elementary step *N2H4 → 2 *NH2 on Ir(111) in the presence of 7.8 preadsorbed CO species per nm², periodic surface cell of 1.03 square nanometres; harmonic transition-state theory on optB88-vdW//rev-vdW-DF2 (remark: the same calculation in rev-vdW-DF2 missed its lab check on clean surfaces' barriers; the layer rearranges into a higher form than its reference, and a lower one may exist; the saddle is mainly another motion than the bond's breaking); log10 of the forward rate coefficient in s⁻¹ at 200 °C: 9.0; log10 of the forward rate coefficient in s⁻¹ at 300 °C: 9.9; log10 of the forward rate coefficient in s⁻¹ at 400 °C: 10.6; log10 of the reverse rate constant in s⁻¹ at 300 °C, per site at unit coverages: 2.2
the reaction Rh(acac)(cod)* → Rh(cyclo[CCH2CH2CHCHCH2CH2CH])(acac)* + H* on Rh(100), acac: acetylacetonate, cod: 1,5-cyclooctadiene; harmonic transition-state theory on optB88-vdW//rev-vdW-DF2 (remark: the same calculation in rev-vdW-DF2 missed its lab check on barriers); log10 of the forward rate coefficient in s⁻¹ at 200 °C: 12.0; log10 of the forward rate coefficient in s⁻¹ at 300 °C: 12.2; log10 of the forward rate coefficient in s⁻¹ at 400 °C: 12.3; log10 of the reverse rate constant in s⁻¹ at 300 °C, per site at unit coverages: 6.0; reactive sticking coefficient at 300 °C (log10): 0.0